α-AlF3(01-12), five-coordinated site, ligand transfer F* + AlCl(CH3)2 → Cl* + AlF(CH3)2, which hands Cl to a top Al atom (originally bonded to 5 F), 1.92 nm² cell by r2SCAN+rVV10 (remark: not checked against measurements) => energy of the deepest well located, relative to the separated reactants -2.81 eV
HfF4 (100), ligand transfer F* + TiCl4 → Cl* + TiFCl3, which hands Cl to a top Hf atom (originally bonded to 6 F; already with 1 Cl in place of as many F), 1.52 nm² cell by HSE06-D3(BJ)//r2SCAN+rVV10 (remark: not checked against measurements) => energy of the deepest well located, relative to the separated reactants -0.80 eV, ΔE from the most strongly bound state found to the isolated products 1.05 eV
amorphous-phase ZrF4, ligand transfer F* + AlCl(CH3)2 → Cl* + AlF(CH3)2, which hands Cl to a top Zr atom (originally bonded to 6 F), 1.39 nm² cell by ωB97M-V//r2SCAN+rVV10 (remark: not checked against measurements; one site of one small amorphous model) => energy of the deepest well located, relative to the separated reactants -1.84 eV, ΔE from the most strongly bound state found to the isolated products 1.90 eV